hydroxylated wurtzite ZnO(0001) (5.6 bridging OH/nm²), surface Zn atom (bonded to 3 O, and to Cl of the adsorbate; 1.4 Å below the adsorbate-free surface's top heavy atom) beside reacted Cl2 (split into Cl (on Zn) and Cl (on O and Zn)), coverage 0.92 per nm²
functional: PBEsol ΔSCF on r2SCAN+rVV10 geometries
remark: its lab check passed, but had no case like this; the slab has an unscreened polarization field; the slab's own field lowers the top's lines by roughly 0.2 eV against the substrate's; its calibration, in a metal, may not carry over; other products may be lower
Zn 2p3/2 BE (vs. E_vac of the adsorbate-free surface, one-point calibration to experiment): 1024.44 eV